gas-phase ion-pair formation e⁻ + GaMe2(hfac) → GaMe(hfac)⁺ + CH3⁻ + e⁻, hfac: hexafluoroacetylacetonato by ωB97M-V//ωB97X-D3(BJ) (remark: not checked against measurements) -> thermochemical threshold at 0 K 9.64 eV
gas-phase dissociative electron attachment e⁻ + Mo(NMe2) → Mo + NMe2⁻ by B2GP-PLYP-D3(BJ)//ωB97X-D3(BJ) (remark: not checked against measurements) -> thermochemical threshold at 0 K 1.87 eV
gas-phase dissociative ionization e⁻ + HfF4(NMe3) → HfF4⁺ + NMe3 + 2 e⁻ by PBE0-D3(BJ)//ωB97X-D3(BJ) (remark: not checked against measurements) -> thermochemical threshold at 0 K 15.01 eV
gas-phase ion-pair formation e⁻ + AlBr3(OMe2) → AlBr2(OMe2)⁺ + Br⁻ + e⁻ by CCSD(T)//ωB97X-D3(BJ) (remark: not checked against measurements) -> thermochemical threshold at 0 K 7.09 eV
Al(CF₃)Cl + Cl⁻ channel of DEA to gaseous Al(CF₃)Cl₂ by ωB97M-V//ωB97X-D3(BJ) (remark: not checked against measurements) -> thermochemical threshold at 0 K 1.46 eV
gas-phase ion-pair formation e⁻ + MoCl3(NCMe) → MoCl2(NCMe)⁺ (rearranged) + Cl⁻ + e⁻, NCMe: acetonitrile by PBE0-D3(BJ)//ωB97X-D3(BJ) (remark: not checked against measurements) -> thermochemical threshold at 0 K 6.94 eV
gas-phase dissociative ionization e⁻ + Te(NH2)(NEtMe) → Te(NEtMe)⁺ + NH2 + 2 e⁻ by CCSD(T)//ωB97X-D3(BJ) (remark: not checked against measurements; a ground state's spin is unsure) -> thermochemical threshold at 0 K 9.49 eV
dissociative ionization of gaseous CCl₃O into COCl₂ + Cl⁺ + 2 e⁻ by electron impact, parent molecule: trichloromethoxy radical by r2SCAN-D4//ωB97X-D3(BJ) (remark: not checked against measurements) -> thermochemical threshold at 0 K 12.56 eV